Simulation summary

compound & symmetry & case & method & remark & result \\
\hline
m-HfO2 & - & W_{Hf}-H_{i} pair, charge +1, spin 1, about C1 symmetry, nucleus: O with 1 W at 2.12 Å and 3 Hf at 2.15 to 2.27 Å, 2.12 Å from the atom with the most spin & r²SCAN on HSE06 geometries & in a test radical the isotropic part was over 25% off the all-electron value & ¹⁷O Fermi contact term -3.85 MHz; anisotropic part b of the ¹⁷O hyperfine interaction (A∥ = a_iso + 2b) -2.70 MHz \\
reaction Ru(cymene)(chd)* → Ru(cyclo[CH2CHCHCHCHCH])(cymene)* + H* on Ru(10-15) precovered with 0.6 cymene per nm² & - & 1.69 nm² cell, chd: 1,3-cyclohexadiene, cymene: p-cymene & harmonic transition-state theory on RPBE//rev-vdW-DF2 & the barrier may be far too high, as the path may not begin at the reactant's lowest pose; the layer rearranges into a higher form than its reference, and a lower one may exist; the search may have missed a lower arrangement of the layer; may be too fast, as any rise to the separated fragments isn't counted & log₁₀ of the reaction probability per gas-surface collision at 300 °C, without blocking by the layer -3.5 \\
gaseous WI5 & - & name: tungsten pentaiodide & G0W0@ωB97X-D3(BJ)//ωB97X-D3(BJ) & not checked against measurements & EB of occupied level 7 (numbered from the HOMO, degenerate levels grouped) 10.9 eV; EB of occupied level 8 (numbered from the HOMO, degenerate levels grouped) 11.2 eV; EB of occupied level 9 (numbered from the HOMO, degenerate levels grouped) 11.7 eV; EB of occupied level 10 (numbered from the HOMO, degenerate levels grouped) 11.7 eV; EB of occupied level 11 (numbered from the HOMO, degenerate levels grouped) 11.8 eV; EB of occupied level 12 (numbered from the HOMO, degenerate levels grouped) 11.8 eV \\
ZrSiO4 & I41/amd & F_{O}-F_{O} pair, charge +1, spin 1/2, about C2 symmetry, nucleus: O with 1 Si at 1.63 Å and 2 Zr at 2.14 to 2.25 Å, 4.28 Å from the atom with the most spin, mean of 2 alike & r²SCAN on HSE06 geometries & this charge is never the stable one; in a test radical the isotropic part was over 25% off the all-electron value & ¹⁷O Fermi contact term -1.37 MHz; anisotropic part b of the ¹⁷O hyperfine interaction (A∥ = a_iso + 2b) -0.11 MHz \\
GaN (gallium nitride) & - & Ca_{Ga}-Vac_{Ga} pair, net spin 1 μB at charge +1 and 0 μB at charge 0 & r²SCAN + one-dimensional multiphonon theory with HSE06 coupling & the same atoms are lower as another defect; from an extrapolated curve; depends on where the coupling is taken; such values missed their lab check badly, and real capture can be far faster & direct NMP hole capture cross section, 300 K, charge state 0 2.7e-14 cm² \\
otherwise H-covered Ge(110) & - & reaction Si2H5* + H* → SiH2* + SiH4(g) (elimination from an adsorbed fragment; the group's SiH3 leaves with the other site's H) at two bonded surface atoms (Ge-Si2H5 and Ge-H), 1.36 nm² cell & rev-vdW-DF2//r²SCAN+rVV10 & not checked against measurements & overall reaction energy to separated products, best site found 1.50 eV \\
wurtzite GaN with As on 4.17% of the anion sites & - & stress-free, Ga48N46As2 cell & PBEsol & not checked against measurements & squared thickness-mode coupling factor k_t² 1.5 % \\
reaction Ir(EtCp)* → Ir* + (EtCp)* on Ir(211) & - & - & harmonic transition-state theory on optB88-vdW//rev-vdW-DF2 & the same calculation in rev-vdW-DF2 missed its lab check on barriers; an adsorbate's ring lies on the surface, and has nearly left its metal; the saddle has no imaginary mode on a rigid slab; the barrier may be too low, as DFT didn't follow the whole path; a much lower path may exist & log10 kf(200 °C) in s⁻¹ -1.0; log10 kf(300 °C) in s⁻¹ 1.6; log10 kf(400 °C) in s⁻¹ 3.4 \\
MgO (magnesium oxide) & - & Fe_{Mg}, net spin 5 μB at charge +1 and 4 μB at charge 0 & HSE06 & the carrier changes its orbital on the way; from an extrapolated curve; such barriers missed their lab check, and real ones can be far lower & classical barrier to electron trapping by the defect in charge state +1, from configuration-coordinate curves 1.12 eV \\
Be4(NO3)6O crystal & - & molecular crystal, space group Pa-3, 8 formula units per primitive cell & rev-vdW-DF2 & this method missed its lab check on differences between like compounds; this functional's sublimation energies depend on the pseudopotentials & E_sub (no ZPE or thermal corrections) 124.2 kJ mol⁻¹; heat of sublimation at 298 K 119.3 kJ mol⁻¹; negative of the intermolecular lattice energy 131.6 kJ mol⁻¹; negative of the monomer deformation energy in the crystal (−E_def) -7.4 kJ mol⁻¹ \\
La2Si2O7 in non-crystalline form & - & reaction La-O + NH3 → La-NH2 + H-O of one molecule with one La-O bond, at one 2.36 Å bond picked for a low transition state, with the attacked La bonded to 7 O, and the leaving O to 3 La at angles of 109° and 110° to the bond & transition-state theory on r²SCAN+rVV10 & not checked against measurements; a learned potential made the glass; other bonds change too; the attacked bond doesn't fully break; no tunnelling or back reaction & log10 of the attempt frequency in s⁻¹ at 25 °C, including the zero-point energy factor 15.1; log10 of the attempt frequency in s⁻¹ at 400 °C, including the zero-point energy factor 14.0; log10 of the attempt frequency in s⁻¹ at 900 °C, including the zero-point energy factor 13.7 \\
Si3N4 (amorphous, surface NH2: 4.3 nm⁻², surface NH: 4.3 nm⁻²) & - & etch step (*N)3Si(OH) + H2O(g) → (*N)2Si(OH)2 + *NH (H2O breaking the Si-N back bond, with a neighbouring group of the surface as the proton's relay), at the Si that starts bonded to O at 1.65, N at 1.73, N at 1.78 and N at 1.79 Å, whose 1.73 Å bond breaks, 1.16 nm² cell & RPBE//r²SCAN+rVV10 & r2SCAN+rVV10 missed its lab check on barriers; a lower path may exist; its edge-sharing tetrahedra may be unusually reactive; one patch of a glass that a learned potential made; one site of one small amorphous model; the surface is metastable, as it has a lower form & barrier height ΔE‡ above the adsorbed pre-reaction complex 2.10 eV; transition-state energy relative to the separated reactants 1.77 eV; reverse activation energy 1.46 eV \\
am-In2O3 & - & O atom (bonded to 4 In; 2.93 Å from the defect) at an O vacancy with one H 3.8 Å away (charge -1; as H on metal; the missing O was bonded to 3 In; the metals nearest to the vacant site are In at 1.8 Å, In at 1.9 Å, In at 2.2 Å, In at 3.5 Å and In at 3.5 Å) & r2SCAN & not checked against measurements; a learned potential made the glass; it may ionize in a larger cell; metals trap two of the electrons, and in HSE06 such forms are almost never as stable as charge +1; without the cell's charged background, about 0.2 eV higher per unit of positive charge; with the core hole its sign may differ & initial-state contribution to the O 1s binding energy shift from the average over O atoms in the defect-free film 0.23 eV; O 1s binding energy shift in the initial-state approximation, relative to the same atom without the defect -0.12 eV \\
regular network Al-O bond near the interface of a-SiO2 with an a-Al2O3 overlayer & - & 0.1 Å into the amorphous Al2O3 from interface 2, total charge 0, reaction: Al-O + H2 → Al-H + H-O & HSE06 & one path at one site in one model; the bonds that change differ from those named; not checked against measurements & energy of reaction (final minus initial state) 0.69 eV \\
clean 2×1-reconstructed Si0.5Ge0.5(001) surface & - & band of the rock of BH2 bonded to Si (one mode per cell) at the reacting site after the step BH3(g) → BH2* + H* (at the two atoms of one dimer (bare Si and bare Si)), 2.5 nm² cell & rev-vdW-DF2 & the product may have lower forms & harmonic frequency 575 cm-1 \\
SiO2/4H-SiC(1-100) & - & interstitial C (charge 0; 0.9 Å into the 4H-SiC from the interface; nearest its centre are C at 0.0 Å, C at 1.4 Å and C at 1.5 Å) in a stack & PBEsol on HSE06 geometries & atoms' shifts narrowly missed their lab check; one small model of the interface; includes a wider rearrangement of the stack; atoms move off their sites & initial-state ΔBE(Si 2p) due to the defect (avg. of 2 atoms, higher ΔBE of 2 site types 3.1 Å from defect center) 0.26 eV; defect-induced C 1s XPS binding energy shift in the initial-state approximation for the one atom of the lower-valued of 2 types located 3.2 Å from the center of the defect -0.20 eV; defect-induced C 1s core-level binding energy shift (initial-state approximation, single atom at 3.2 Å from the defect centre, higher-valued of 2 groups there) 0.05 eV \\
m-ZrO2 & - & Fe_{Zr}, charge -1, 5 unpaired electrons, no free-carrier scattering, 1e20 defects/cm³, axes a < b < c & PBEsol (partly with r²SCAN force constants) + T-matrix and Boltzmann transport & the same calculation in r2SCAN missed its lab check on dopants that give free carriers; the defect's scattering is probably a little low; leaves out scattering by the defect's spin or reorientation; the host's anharmonic force constants fit less well than usual & κph (∥ a, 300 K) 9.03 W/mK; lattice contribution to the thermal conductivity along [010] at 300 K 10.6 W/mK; lattice thermal conductivity κL along c* at 300 K 8.16 W/mK \\
aqueous germanium–hydrogen bond oxidation in the Ge(SiH3)3–H cluster model of SiGe with ClO⁻ as the oxidizing agent & - & 3 further explicit waters, etchant at 1 mol/L, one-step oxidation & B3LYP-D4/C-PCM & this method missed its lab check; B3LYP-D4 and ωB97M-V disagree, so the saddle may be misplaced; only the oxidant's O transfer was searched, and its Cl transfer may be much faster; ωB97M-V's barriers for Ge and SiGe are far above those from measured etch rates & free energy difference at 25 °C between the two points that fix the ωB97M-V barrier (upper minus lower) 75.7 kJ mol⁻¹ \\
near-interfacial V_Si center in a Si2N2O-on-Si(001) stack & - & 9.0 Å into the Si from interface 2, at a site bonded to 4 Si & TASK & one site in one model; a nearby site is lower; a lower state of another sort isn't counted; the defect moves or rebonds away from this site; a broken-symmetry spin state; the same calculation in HSE06 missed its lab check & effective U for charge state 0 0.53 eV \\
N dangling bond bonded to two Si, close to the interface of Si3N4 on polar GaN faces & - & 2.5 Å into the amorphous Si3N4 from interface 2, the N face, (000-1), of GaN against Si3N4 & TASK & one site in one model; shallow levels aren't counted & charge state with minimum formation energy at the GaN VBM 1 e; stable charge state for the Fermi level at the GaN conduction band minimum -1 e \\
initially clean (100) surface of NbN after 5.2 N per nm² have each been replaced by 3 F & - & 0.78 nm² cell & r²SCAN+rVV10 & a rebuilt layer, which a real surface needn't reach; the slab may be too thin & Q_Bader (mean) of added F bound to 2 Nb -0.72 e; mean F-Nb bond length for added F bonded to 2 Nb 2.088 Å \\
a-HfO2/a-SiO2 stack & - & O atom (bonded to 1 H at 1.01 Å, 1 Si at 1.65 Å and 1 Hf at 2.24 Å; bonded to the added H; 0.2 Å into the amorphous HfO2 from the interface) at interstitial H (charge +1; 0.1 Å into the amorphous SiO2 from the interface) in a stack & r²SCAN ΔSCF on HSE06 geometries & atoms' shifts narrowly missed their lab check; one small model of the interface & ΔBE(O 1s) vs. the interior mean of defect-free amorphous HfO2 2.69 eV \\
the reaction Ru(acac)2(CO)2* → Ru(CH3C(O)CC(CH3)O)(acac)(CO)2* + H* on Al-terminated RuAl(100) precovered with 1.9 CH3CH(CH2)CH3 per nm² & - & 1.61 nm² cell, acac: acetylacetonate & harmonic transition-state theory on rev-vdW-DF2 & this method missed its lab check on clean surfaces' barriers; may be too fast, as any rise to the separated fragments isn't counted & log10 kf(200 °C) in s⁻¹ 2.9; log10 kf(300 °C) in s⁻¹ 4.6; log10 kf(400 °C) in s⁻¹ 5.8 \\
AlMe2(OiPr) adsorbed on bare β-Ga2O3(010) & - & coverage 0.73 per nm², reacted: split into AlC4H10O (on Ga and O) and CH3 (on Ga), 1 Al-C bond opened & RPBE-D3//r²SCAN+rVV10 & not checked against measurements; counts from the monomer, though the vapour can be largely dimers; the surface is metastable, as it has a lower form; other products may be lower & E_ads for reactive adsorption from the gas phase (negative if exothermic) -5.50 eV \\
N dangling bond (backed by two Si) with S in place of the N near the interface of nitrided SiO2 on Si0.75Ge0.25(110) strained to Si & - & 0.2 Å into the Si0.75Ge0.25 from interface 2 & r2SCAN & one site in one model; shallow levels aren't counted & charge state stable throughout the band gap of Si0.75Ge0.25 0.00 e \\
V on Ni's site in amorphous Ni50Ta50 & - & mean over sites & PBEsol on r²SCAN geometries & not checked against measurements; a learned potential made the glass; only 2 sites gave a value; sites were chosen for an easy hop of the host's atom & Eb(solute–V_Ni), neighbouring pair, positive for attraction 0.06 eV \\
CoPtO2 & R-3m & - & r2SCAN & not checked against measurements & contribution of open sheets to the total Fermi surface area 100 % \\
wurtzite-phase Al0.67Sc0.33N (0001) layer between two grounded Ti-terminated TiN (111) contacts & - & 8 cation planes thick, ordered alloy with zigzag chains of the rarer cation, rock-salt TiN strained to fit the film, abrupt single-domain model, with Nb in place of the metal of the electrode's first plane at its top interface, polarized toward the top interface & PBEsol with a finer k-mesh on r²SCAN+rVV10 geometries & the same calculation in HSE06 missed its lab check; the electrode is strained by up to 5.6% & Schottky barrier for electrons ΦBn (P away from the contact) 0.50 eV; Φn (P pointing toward the interface) 1.40 eV; hole Schottky barrier height with polarization pointing away from the interface 2.39 eV; hole barrier height for polarization directed toward the interface 1.49 eV \\
polar orthorhombic (Pca21) Hf0.25Zr0.75O2 with La on 12.5% of the cation sites and compensating vacancies on 3.12% of the O sites & - & stress-free, one quasi-random Zr21Hf7La4O62 cell & PBEsol & not checked against measurements; the polar phase is strongly distorted & average high-frequency dielectric constant ε∞ 5.31 \\
amorphous GaZnO_x (Ga/Zn = 1/5) & - & Zn atom (bonded to 4 O at 1.89 to 2.05 Å), defect-free, quenched sample 3 & r²SCAN with semicore states & such values missed their lab check; a learned potential made the glass & nuclear quadrupole coupling constant C_Q of ⁶⁷Zn -16.4 MHz \\
amorphous Al2O3/bixbyite In2O3(001) interface with one nearby O atom replaced by N & - & 2.5 Å into the bixbyite In2O3 from interface 1 & TASK & one site in one model; shallow levels aren't counted; includes a wider rearrangement of the stack; a more oxidized form may be more stable & ground-state defect charge q for εF at the valence-band maximum of In2O3 (bixbyite) 5 e \\
α-cristobalite SiO2(101) slab bearing 4.9 single silanols (≡Si-OH) per square nanometer of surface & - & band of the antisymmetric Si-Cl stretch of Cl bonded to Si (mixed with the skeletal bend at Si bonded to three Cl and O; 3 modes per cell) at the reacting site after the step Hf-O-H* + SiCl4 → Hf-O-SiCl3* + HCl (earlier: HfCl4 binds at O-H and loses Cl as HCl, then H2O replaces the grafted group's Cl with OH, releasing HCl (three times)), 1.6 nm² cell & rev-vdW-DF2 & the product may have lower forms & average length of the stretching bonds 2.046 Å \\